Computed values

Crystal, System, Method, Remark, Result
"amino-functionalized HfO₂(001) (monoclinic phase, μ-NH₂ coverage 3.8/nm², μ-OH coverage 3.8/nm²)", "reaction O-H* + Ru(EtCp)2 → O-Ru(EtCp)* + EtCpH (Ru(EtCp)2 = bis(ethylcyclopentadienyl)ruthenium), 1.06 nm² supercell, gas pressure 10 Pa", transition-state theory on r2SCAN+rVV10, this method missed its lab check on sticking probabilities; a higher saddle may lie on the way; crowded by its periodic images; the slab has a lower form, "Ea(from adsorbed state, 250 °C) in the Arrhenius rate law 2.22 eV; log10 of the pre-exponential factor for the reaction from the adsorbed state in s⁻¹ at 250 °C 13.2; log10 of the surface reaction rate constant relative to the adsorbed state, k in s⁻¹, T = 250 °C -8.2; log10 of the reverse rate constant in s⁻¹ at 250 °C 6.8; log10 of the reactive sticking coefficient at 250 °C -17.6"
clean Ru(0001), "tricarbonyl(trimethylenemethane)ruthenium adsorbed on a full inhibitor layer of diethyl disulfide (bound by Et2S2 → 2 C2H5S*; 2.5 per nm²), 1.57 nm² surface unit cell", optB88-vdW//r2SCAN+rVV10, not checked against measurements, "energy of molecular adsorption, with negative values meaning bound -0.51 eV"
amorphous SiO₂ film surface with an areal OH density of 4.1/nm², "reaction O-H* + SiH2I2 → O-SiH2I* + HI at a full inhibitor layer of (dimethylamino)trimethylsilane (bound by SiMe3(NMe2) + H* → SiC3H9* + C2H7N; 2.8 per nm²), 1.45 nm² surface unit cell", r2SCAN+rVV10, one patch of a glass that a learned potential made; the slab has a lower form, Bader partial charge on the reacting O atom in the transition-state structure -1.54 e; Bader partial charge on the reacting H atom in the transition-state structure 0.61 e; Bader partial charge on the reacting Si atom in the transition-state structure 2.51 e; Bader partial charge on the reacting I atom in the transition-state structure -0.49 e
clean TiN(100), "TiI4 adsorbed on a full inhibitor layer of butanethiol (bound by BuSH → C4H9S* + ½ H2; 5.6 per nm²), 1.78 nm² surface unit cell", r2SCAN+rVV10, not checked against measurements; its electronic state is in doubt; the reference layer relaxed to a lower form, "energy of molecular adsorption, with negative values meaning bound -0.46 eV"
clean Cu(111), "reaction C3H7O* → C3H7* + O* at a full inhibitor layer of isopropanol (bound by iPrOH → C3H7O* + ½ H2; 3.4 per nm²), 1.48 nm² surface unit cell", transition-state theory on rev-vdW-DF2//r2SCAN+rVV10, r2SCAN+rVV10 missed its lab check on layers' densities and losses; with estimated vibrations, common logarithm of the forward-reaction rate coefficient in s⁻¹ at 250 °C -2.6
clean W(110), "reaction MoCl5 → MoCl4* + Cl* at a full inhibitor layer of phenol (bound by phenol → C6H5O* + ½ H2; 2.7 per nm²), 1.48 nm² surface unit cell", r2SCAN+rVV10, "the inhibitors move aside, over an unknown barrier", Bader partial charge on the reacting Mo atom in the transition-state structure 1.13 e; Bader partial charge on the reacting Cl atom in the transition-state structure -0.59 e